Computed values

Formula & Symmetry & Case & Functional & Result \\
\hline
AuSr$_{2}$ & Fm$\bar{3}$m & - & OFR2 & volume 36.0 Å³ per atom \\
Ga$_{3}$ScZn$_{2}$O$_{8}$ & R$\bar{3}$m & - & DFT-PBEsol & lowest optical phonon at the zone centre (negative if imaginary) 115.0 cm⁻¹; mean electronic relative permittivity 4.370; long-wavelength refractive index (mean over directions) 2.090; birefringence (extraordinary less ordinary index) 0.039 \\
Ti$_{2}$Ge$_{5}$C$_{7}$ & R3m & +2.4% biaxial strain in the (0001) plane & DFT-r2SCAN & calculated band gap 1.22 eV \\
Pt$_{2}$TiO$_{6}$ & P$\bar{3}$1m & on the lattice of HfPt2O6 & DFT-r2SCAN & mean distance to the nearest neighbour 2.042 Å; mean distance from the Ti site to its 6 nearest neighbours 2.050 Å \\